First-principles data

AcGaF6 (R-3m), at 12 GPa
functional: HSE06
calculated band gap: 9.2 eV

Ga2Al4N3As3 (Pmm2)
functional: HSE06
remark: doubtful
calculated band gap: 0.3 eV

Ga2Al3P3As2 (Imm2), at 3 GPa
functional: r2SCAN
calculated band gap: 1.7 eV

α-NbPd3, +5.4% shear strain between [110] and [001]
functional: vdW-DF3-opt1
calculated band gap: 0.0 eV

Hf2V3Cr (R-3m)
functional: HSE06
calculated band gap: 0.0 eV

Mg2ScWS3O3 (P1)
functional: PBEsol
calculated band gap: 0.0 eV

LaRu (P6_3/mmc)
functional: WC
calculated band gap: 0.0 eV

Sn5ZnS3Se3 (R3), on the lattice of Cd5ZnS3Se3
functional: HSE06
calculated band gap: 0.0 eV

HgPb3Se3Te (R3m), at 8 GPa
functional: WC
calculated band gap: 0.0 eV

CaMg5P4 (P-3m1)
functional: SG4
calculated band gap: 1.1 eV

SrAg6F8 (R-3), -3% uniaxial strain along [1-100]
functional: PBEsol
calculated band gap: 0.6 eV

Ga5Al3Sb4As4 (Amm2), +3% uniaxial strain along [100], other dimensions held
functional: PBEsol
calculated band gap: 0.0 eV